First-principles data

DFT (r2SCAN) gives ZnMgSe2 (P-4m2, tetragonal) a ρ of 4.21 g/cm3, an E_hull (compound itself excluded from the hull) of 18 meV/atom and a cohesive energy of the solid of 3.20 eV/atom. r2SCAN+U gives MnSbO4 (Cmmm, orthorhombic) a ρ of 5.85 g/cm3 and an E_hull (compound itself excluded from the hull) of -22 meV/atom. r2SCAN+rVV10 gives Ga4Be4SbAs3Te4 (P222_1, orthorhombic) a ρ of 5.24 g/cm3, an E_hull (compound itself excluded from the hull) of 33 meV/atom and a cohesive energy of the solid of 3.48 eV/atom. r2SCAN+U gives LiNi8Ga3O16 (C2) a ρ of 5.70 g/cm3, an E_hull (compound itself excluded from the hull) of 28 meV/atom and a DOS at E_F of 0.05 per eV per atom. DFT (r2SCAN) gives Ti4VC5 (I4/m) a ρ of 5.10 g/cm3, an E_hull (compound itself excluded from the hull) of 12 meV/atom, a cohesive energy of the solid of 7.03 eV/atom and a DOS at E_F of 0.26 per eV per atom. DFT (r2SCAN) gives Y2W3O12 (P213) a ρ of 4.04 g/cm3, an E_hull (compound itself excluded from the hull) of 21 meV/atom and a cohesive energy of the solid of 6.74 eV/atom. Experiment gives Y2W3O12 (Pbcn) a density of 4.4 g/cm³. hybrid DFT (HSE06) predicts that NiPb15S32 (C2, monoclinic) has a ρ of 6.10 g/cm3. DFT (r2SCAN) gives Pa3Y4As7 (I4/mmm, tetragonal) a ρ of 7.63 g/cm3, an E_hull (compound itself excluded from the hull) of 8 meV/atom, a cohesive energy of the solid of 5.53 eV/atom and a DOS at E_F of 0.51 per eV per atom. DFT (r2SCAN) gives TcW3As8 (C2/m, monoclinic) a ρ of 10.21 g/cm3, a cohesive energy of the solid of 4.52 eV/atom and a DOS at E_F of 0.34 per eV per atom. DFT (r2SCAN) gives Ga5CoO9 (P-3, trigonal) a ρ of 6.46 g/cm3, an E_hull (compound itself excluded from the hull) of 37 meV/atom and a cohesive energy of the solid of 4.89 eV/atom. r2SCAN+U+rVV10 predicts that MnHPO3·H2O (Cc) has a ρ of 2.76 g/cm3 and an E_hull (compound itself excluded from the hull) of 25 meV/atom. DFT (r2SCAN) gives InCd2CuS4 (I-42m, tetragonal) a ρ of 4.76 g/cm3, an E_hull (compound itself excluded from the hull) of 11 meV/atom and a cohesive energy of the solid of 3.24 eV/atom. DFT (r2SCAN) predicts that VCo3 (Pm-3m) has a ρ of 8.73 g/cm3, an E_hull (compound itself excluded from the hull) of 42 meV/atom, a cohesive energy of the solid of 4.75 eV/atom and a DOS at E_F of 0.66 per eV per atom. r2SCAN+rVV10 predicts that Re2W3Ta2Sc2 (I4/mmm, tetragonal) has a ρ of 14.56 g/cm3, an E_hull (compound itself excluded from the hull) of 45 meV/atom, a cohesive energy of the solid of 7.55 eV/atom and a DOS at E_F of 0.34 per eV per atom. DFT (r2SCAN) gives Pd2LaGe2 (I4/mmm, tetragonal) a ρ of 8.48 g/cm3, an E_hull (compound itself excluded from the hull) of -26 meV/atom, a cohesive energy of the solid of 4.86 eV/atom and a DOS at E_F of 0.52 per eV per atom. DFT (r2SCAN) gives Ti3C2O (P-3m1, trigonal) a ρ of 5.04 g/cm3, a cohesive energy of the solid of 7.00 eV/atom and a DOS at E_F of 0.293 per eV per atom. DFT (r2SCAN) predicts that RhMnPo (F-43m, cubic) has a ρ of 9.71 g/cm3, an E_hull (compound itself excluded from the hull) of 101 meV/atom, a cohesive energy of the solid of 3.86 eV/atom and a DOS at E_F of 0.39 per eV per atom. DFT (r2SCAN) gives Tb2TeS2 (Immm, orthorhombic) a ρ of 5.53 g/cm3 and an E_hull (compound itself excluded from the hull) of -2 meV/atom. DFT (r2SCAN) gives paraelectric barium monoaluminate a ρ of 4.07 g/cm3, an E_hull (compound itself excluded from the hull) of -20 meV/atom and a cohesive energy of the solid of 6.26 eV/atom. Measurements on BaAl2O4 (P63) find a density of 3.99 g/cm³. DFT (r2SCAN) predicts that SnIr18Ti17 (P4/mmm, tetragonal) has a ρ of 13.53 g/cm3, an E_hull (compound itself excluded from the hull) of 20 meV/atom, a cohesive energy of the solid of 6.78 eV/atom and a DOS at E_F of 0.63 per eV per atom. r2SCAN+rVV10 gives ScPb5NaO12 (P2_1/m, monoclinic) a ρ of 7.84 g/cm3, an E_hull (compound itself excluded from the hull) of 76 meV/atom and a cohesive energy of the solid of 4.31 eV/atom. DFT (r2SCAN) predicts that Ga3Pt9Er2 (C2/c, monoclinic) has a ρ of 16.50 g/cm3, an E_hull (compound itself excluded from the hull) of 8 meV/atom and a DOS at E_F of 0.34 per eV per atom. DFT (r2SCAN) predicts that Cu2ZnSiSe4 (Pmn21) has a ρ of 5.27 g/cm3, an E_hull (compound itself excluded from the hull) of 4 meV/atom and a cohesive energy of the solid of 3.49 eV/atom. In the lab, Cu2ZnSiSe4 (Pmn21) shows a density of 5.25 g/cm³ (orthorhombic wurtz-stannite, calculated from X-ray cell). r2SCAN+rVV10 gives SnPbK2I2Cl4 (P2_1/c, monoclinic) a ρ of 3.86 g/cm3, an E_hull (compound itself excluded from the hull) of 46 meV/atom and a cohesive energy of the solid of 3.13 eV/atom. DFT (r2SCAN) gives CeAl2 (I41/amd) a ρ of 4.37 g/cm3, an E_hull (compound itself excluded from the hull) of 86 meV/atom, a cohesive energy of the solid of 4.15 eV/atom and a DOS at E_F of 0.88 per eV per atom. As measured, CeAl2 (Fd-3m) has a density of 4.924 g/cm³ (X-ray density). DFT (r2SCAN) predicts that U4Zr5C9 (C2/m) has a ρ of 9.88 g/cm3, an E_hull (compound itself excluded from the hull) of 12 meV/atom, a cohesive energy of the solid of 7.28 eV/atom and a DOS at E_F of 0.43 per eV per atom. DFT (r2SCAN) gives Ti5HfN4 (C2/m, monoclinic) a ρ of 6.68 g/cm3, an E_hull (compound itself excluded from the hull) of 78 meV/atom, a cohesive energy of the solid of 6.49 eV/atom and a DOS at E_F of 0.51 per eV per atom. r2SCAN+rVV10 predicts that Sb4Se3S3 (Pmc2_1, orthorhombic) has a ρ of 5.26 g/cm3, an E_hull (compound itself excluded from the hull) of 7 meV/atom and a cohesive energy of the solid of 3.15 eV/atom. revTPSS predicts that BiCe3O4 (P4/mmm, tetragonal) has a ρ of 7.90 g/cm3 and a DOS at E_F of 1.32 per eV per atom. r2SCAN+rVV10 predicts that α-tin (Fd-3m, cubic) has a ρ of 5.66 g/cm3, an E_hull (compound itself excluded from the hull) of 0 meV/atom, a cohesive energy of the solid of 3.47 eV/atom and a DOS at E_F of 0.01 per eV per atom. In the lab, it shows a density of 5.75 g/cm³ (grey tin, 293 K) and a cohesive energy of 3.12 eV per atom (α). DFT (r2SCAN) predicts that Cu2GeTe2S (Imm2, orthorhombic) has a ρ of 5.67 g/cm3, an E_hull (compound itself excluded from the hull) of 57 meV/atom, a cohesive energy of the solid of 3.36 eV/atom and a DOS at E_F of 0.22 per eV per atom. DFT (r2SCAN) predicts that Zr5N6 (Cmcm, orthorhombic) has a ρ of 6.65 g/cm3, an E_hull (compound itself excluded from the hull) of 18 meV/atom, a cohesive energy of the solid of 7.04 eV/atom and a DOS at E_F of 0.24 per eV per atom.